Ca<sub>4</sub>GeSe<sub>5</sub> [#79]
functional: r2SCAN+rVV10
elastic tensor component C<sub>11</sub>: 115 GPa
elastic tensor component C<sub>12</sub>: 26.5 GPa
elastic tensor component C<sub>13</sub>: 15.8 GPa
elastic tensor component C<sub>33</sub>: 116 GPa
elastic tensor component C<sub>44</sub>: 24.3 GPa
elastic tensor component C<sub>66</sub>: 36.4 GPa

FeMgO<sub>4</sub>Sn [#74]
functional: r2SCAN+U
n-type DOS effective mass: 0.36 m_0
effective density of states in the conduction band at 300 K: 5.4e+18 cm^-3
gap to the next-higher conduction band in the same spin channel: 1.95 eV
hole effective mass m<sub>p</sub>*: 16 m_0
m*<sub>DOS</sub>,h: 17 m_0
effective density of states in the valence band at 300 K: 1.7e+21 cm^-3

In<sub>3</sub>SnTe<sub>4</sub> [#139]
functional: r2SCAN+rVV10
ε<sub>2</sub> at 3 eV excluding the intraband (Drude) term: 16
ε<sub>2</sub> at 5 eV excluding the intraband (Drude) term: 5.2

BiHf<sub>2</sub>InNi<sub>2</sub> [#122]
functional: r2SCAN
electron effective mass m*: 0.56 m_0

C<sub>17</sub>H<sub>15</sub>N<sub>2</sub>O<sub>3</sub>P [#2]
functional: r2SCAN+rVV10
phosphorus electric field gradient (V<sub>zz</sub>): 3.47 ×10²¹ V/m²
η<sub>Q</sub>(P): 0.19

tetragonal CeCo2Si2 [No. 139]
functional: r2SCAN
remark: metallic, and in good metals electrons carry most of the heat
bulk modulus divided by modulus of rigidity: 1.70
longitudinal speed of sound: 5.80 km/s
transverse wave speed c<sub>T</sub>: 3.33 km/s
mean sound speed: 3.70 km/s
Debye characteristic temperature: 444 K
minimal lattice thermal conductivity (k<sub>min</sub>): 1.1 W/(m K)

CuNbS<sub>3</sub> [#62]
functional: r2SCAN
VB1–VB2 splitting: 0.00 eV

Fe<sub>5</sub>Se<sub>4</sub> [#87]
functional: r2SCAN
magnetic moment per atom: 0.00 μ_B/atom

potassium calcium bromide (KCaBr<sub>3</sub>) [#62]
functional: r2SCAN+rVV10
mean Bader effective charge Q<sub>B</sub> of K: 0.86 e
mean Bader effective charge Q<sub>B</sub> of Ca: 1.56 e
mean Bader effective charge Q<sub>B</sub> of Br: -0.81 e

KYCdBr6 [P-31c]
functional: r2SCAN+rVV10
occupied Br 4p band centre relative to the VBM: -1.07 eV

C<sub>6</sub>H<sub>4</sub>Cl<sub>3</sub>NO<sub>2</sub>S [#14]
functional: r2SCAN+rVV10
nitrogen electric field gradient (V<sub>zz</sub>): -13.3 ×10²¹ V/m²
η<sub>Q</sub>(N): 0.34
absolute value of eQV_zz/h at the nitrogen nucleus: 6.56 MHz
highest N NQR frequency: 5.47 MHz
sulfur electric field gradient (V<sub>zz</sub>): 5.97 ×10²¹ V/m²
η<sub>Q</sub>(S): 0.17

In<sub>14</sub>K<sub>3</sub>Mg<sub>20</sub> [#221]
functional: r2SCAN
plasma frequency: 2.42 eV
rms band velocity at the Fermi level: 5.53 ×10⁵ m/s
ρλ: 50.4 ×10⁻¹⁶ Ω m²

Am3CmV4O16 [C222]
functional: r2SCAN
n-type DOS effective mass: 16 m_0
effective density of states in the conduction band at 300 K: 1.5e+21 cm^-3
gap to the next-higher conduction band in the same spin channel: 0.00 eV
energy separation to the opposite-spin conduction band minimum: 0.03 eV
hole effective mass m<sub>p</sub>*: 28 m_0
m*<sub>DOS</sub>,h: 12 m_0

HfMg<sub>2</sub>Ti [#160]
functional: r2SCAN
bulk modulus K: 68 GPa

CsF<sub>4</sub>V [#13]
functional: r2SCAN+U
bandgap pressure coefficient α<sub>P</sub>: -4.0 meV/GPa
calculated bandgap volume deformation potential α<sub>V</sub>: 0.16 eV
calculated V(∂E<sub>g</sub>^dir/∂V): 0.13 eV
relative change in magnetic moment per unit volumetric strain, (dM/M)/(dV/V): 0.04
bulk modulus −V(∂P/∂V): 39.6 GPa

AlKO<sub>4</sub>Si [#159]
functional: r2SCAN
electron effective mass m*: 0.51 m_0

Cr<sub>2</sub>PaSe<sub>6</sub>Tl<sub>3</sub> [#12]
functional: r2SCAN+rVV10
worst-axis ρ<sub>0λ</sub>: 56.3 ×10⁻¹⁶ Ω m²
spin polarisation of the current: 100 %

NpPu<sub>2</sub>Rb<sub>3</sub>S<sub>6</sub> [#12]
functional: r2SCAN+rVV10
formation energy per atom: -1.95 eV per atom

In<sub>4</sub>Sc<sub>5</sub>Y [#123]
functional: r2SCAN
mean atomic volume: 23.6 Å^3/atom

ClF<sub>3</sub>Sn<sub>2</sub> [#198]
functional: r2SCAN
per-atom electron population of the occupied Sn(5s) states: 1.8
occupied Sn 5s band centre relative to the VBM: -3.41 eV
per-atom electron population of the occupied Sn(5p) states: 0.9
occupied Sn 5p band centre relative to the VBM: -3.14 eV
per-atom electron population of the occupied Cl(3p) states: 5.5
occupied Cl 3p band centre relative to the VBM: -1.64 eV

NdB3O6 [C2/c]
functional: r2SCAN
bulk modulus K: 136 GPa

Cs2NbF7 [C2/c]
functional: r2SCAN
distance between the nearest niobium and fluorine atoms: 1.94 angstrom
distance between the nearest cesium and fluorine atoms: 2.92 angstrom

Ca<sub>2</sub>MnN<sub>3</sub> [#15]
functional: r2SCAN
E<sub>hull</sub>: 0.0 meV atom⁻¹
energy of cohesion: 4.61 eV per atom
mass density: 3.65 g cm⁻³

C<sub>4</sub>Hf<sub>3</sub>Ta [#166]
functional: r2SCAN
ε<sub>2</sub> at 3 eV excluding the intraband (Drude) term: 11
ε<sub>2</sub> at 5 eV excluding the intraband (Drude) term: 11

AgBiCaTe<sub>3</sub> [#11]
functional: r2SCAN+rVV10
mean atomic volume: 30.7 Å^3/atom

Re4Ge7 [P-4c2]
functional: r2SCAN
formation energy per atom: 0.07 eV per atom

I<sub>4</sub>O<sub>20</sub>Rb<sub>2</sub>U<sub>3</sub> [#2]
functional: r2SCAN
electron mass parallel to the a-axis: 12 m_0

K2Na4Co2O5 [P42/mnm]
functional: r2SCAN+U
magnetic moment per atom: 0.00 μ_B/atom

MnTe<sub>4</sub>Ti [#10]
functional: r2SCAN+rVV10
per-atom electron population of the occupied Mn(3d) states: 5.5
occupied Mn 3d band centre relative to E<sub>F</sub>: -3.33 eV
per-atom electron population of the occupied Ti(3d) states: 2.8
occupied Ti 3d band centre relative to E<sub>F</sub>: -2.29 eV
per-atom electron population of the occupied Te(5s) states: 1.9
occupied Te 5s band centre relative to E<sub>F</sub>: -11.12 eV

SrMgBiH [P4/nmm]
functional: HSE06
calculated band gap: 0.90 eV

AgF<sub>4</sub>Pt [#140]
functional: r2SCAN
magnetic moment per atom: 0.00 μ_B/atom

monoclinic Rb3AlCl6 [No. 14]
functional: r2SCAN+rVV10
hole eff. mass (b direction): 12 m_0
hole effective mass m<sub>h</sub>* at 3° from [100]: 21 m_0
hole effective mass at 3 degrees from the direction perpendicular to the ab plane: 37 m_0